First-principles data

We ran ωB97X-D3(BJ) on the protonolysis reaction ReF₆ + HN(CH₃)₂ → Re(N(CH₃)₂)F₅ + HF in the gas phase and found that its Re-N distance (new bond in the first product) is 1.89 Å, its Re-N Mayer bond order (new bond in the first product) is 1.39, its Hirshfeld charge on the Re in the first product is 0.80 e, its H-F distance (new bond in the second product) is 0.93 Å and its H-F Mayer bond order (new bond in the second product) is 0.97.